DFT results

* amorphous In-Ga-Zn oxide (In:Ga:Zn = 5:1:6), In atom (bonded to 5 O; 3.09 Å from the defect) at interstitial H (charge +1; as a hydroxyl; nearest metals Zn at 2.4 Å, Zn at 2.4 Å, In at 2.5 Å, Zn at 2.8 Å and In at 2.9 Å): r2SCAN meta-GGA (remark: not checked against measurements; a learned potential made the glass; without the cell's charged background, about 0.2 eV higher per unit of positive charge; with the core hole its sign may differ) initial-state In 1s core-level binding energy shift relative to the In average in the defect-free film -0.02 eV, change in the atom's initial-state In 1s binding energy on introducing the defect 0.00 eV
* CH3CH(CH3)CHC(CH3)CH3* → CH3C(CH3)CHC(CH3)CH3* + H* on Ru(0001): rev-vdW-DF2 C–H distance in the transition state, breaking bond 1.44 Å, abs(ν_imag) at the TS, rigid slab 678 cm⁻¹, net charge on the adsorbate at the saddle point (Bader partitioning) -0.28 e, zero-point energy correction to the forward activation energy -0.13 eV
* (110)-oriented RhAl with Al(CH3CH(CH2)CH3)2Cl adsorbed on its Al/Rh-terminated surface: optB88-vdW//rev-vdW-DF2 (remark: the same calculation in rev-vdW-DF2 missed its lab check on binding energies; an adsorbate has partly split) harmonic free energy of adsorption at 10 Pa and 200 °C -0.76 eV, harmonic free energy of adsorption at 10 Pa and 300 °C -0.46 eV, harmonic free energy of adsorption at 10 Pa and 400 °C -0.16 eV
* gas-phase ligand exchange Ru(C2H5)Cp(CO)2 + Al(CH3)3 → Ru(CH3)Cp(CO)2 + Al(C2H5)(CH3)2: ωB97X-D3(BJ) reaction entropy ΔS_r (298 K, 1 bar) 10.8 J/(mol K), ΣZPE(products) − ΣZPE(reactants) 0.9 kJ/mol
* surface reaction Rh(CH2CHCH2)3_ads → Rh(CH2CHCH2)2(CH2CHCH)_ads + H_ads on Rh(111) with 12.7 × 10¹⁴ cm⁻² of preadsorbed H, A = 1.57 nm²: RPBE//rev-vdW-DF2 (remark: the reactant is unbound in this method, so this means little) forward activation barrier from the adsorbed reactant 0.68 eV
* tetragonal (P42/nmc) ZrO2 with Mg on 6.25% of the cation sites and compensating vacancies on 3.12% of the O sites, clamped to the polar phase's (001) plane at -2% biaxial strain, in its own lowest orientation, one quasi-random Zr30Mg2O62 cell: DFT (PBEsol) (remark: the same calculation in r2SCAN+rVV10 missed its lab check) direction-averaged clamped-strain static permittivity 43.2, out-of-plane static permittivity at constant strain, with the four-fold axis perpendicular to the film 21.9, smallest principal value of ε_r^S (static) 21.8, intermediate principal value of the clamped static dielectric tensor 46.5, highest principal static k value at fixed strain 61.2
* monoclinic hafnium dioxide, F–N defect pair (F_i–N_O), charge -1, spin 1/2, on the O site with 3 Hf at a mean 2.08 Å, about C1 symmetry, nucleus: Hf with 6 O at 2.04 to 2.27 Å and 1 N at 2.15 Å, 2.15 Å from the atom with the most spin: HSE06 hybrid DFT (remark: this charge is never the stable one; the isotropic part lacks core polarization) smallest-magnitude principal value of the ¹⁷⁷Hf hyperfine tensor -17.7 MHz, hafnium-177 hyperfine interaction tensor eigenvalue with the middle absolute value -17.9 MHz, ¹⁷⁷Hf principal hyperfine coupling constant (largest in magnitude) -19.6 MHz
* non-crystalline TiO2, reaction Ti-O + H2O → Ti-OH + H-O of one molecule with one Ti-O bond, one bond chosen for product stability, 1.82 Å long, coordination 5 O at the attacked Ti and 2 Ti at the leaving O, angle at that O 146°: r2SCAN+rVV10 (remark: a learned potential made the glass) calculated Γ-point band gap of the cell before the molecule is introduced 3.00 eV, calculated zone-center band gap of the supercell with the intact molecule next to the reaction site 2.98 eV
* Mo single atom + 2 V_S (adjacent, both top layer) in free-standing 1H-MoS2 monolayer: RPBE on r2SCAN+rVV10 geometries (remark: the same calculation in r2SCAN+rVV10 missed its lab check) adsorption energy at the most stable site, relative to the isolated atom (positive = bound) 3.72 eV, energy at the top of the pass-through barrier, relative to the atom far from the sheet -0.73 eV, energy change from an adatom on the pristine sheet to the most stable site -2.90 eV, E_TS for penetration vs. adatom on the pristine sheet 0.10 eV
* Al2Ti [Cmmm, #65], 0.2 at.% Ti excess, a < b: PBEsol + transition-state theory with r2SCAN vibrations (remark: the same calculation in r2SCAN missed its lab check on diffusion in compounds; a lower path may exist) activation energy for net-transport (non-tracer) diffusion of Al along the c axis at 300 °C 2.42 eV, base-10 logarithm of the net-transport diffusion coefficient of aluminum along [001], as distinct from its tracer value, in cm²/s at 100 °C -35.2, base-10 logarithm of the net-transport diffusion coefficient of aluminum along [001], as distinct from its tracer value, in cm²/s at 300 °C -23.8, base-10 logarithm of the net-transport diffusion coefficient of aluminum along [001], as distinct from its tracer value, in cm²/s at 400 °C -20.6
* zinc-blende BP [F-43m], Y on B's site, neutral, Y relaxed off the site: r2SCAN meta-GGA off-center displacement of Y 0.85 Å
* yttrium monosilicide [Cmcm, #63], nitrogen displaced off-center from the silicon lattice site: r2SCAN meta-GGA (remark: another form has nearly the same energy) point-defect relaxation volume from a 192-site supercell calculation -1.2 Å^3, separation between the defect atom and its nearest Y neighbour 2.15 Å, displacement of the N defect atom from its site center 1.08 Å, Bader charge on the N point-defect atom -1.80 e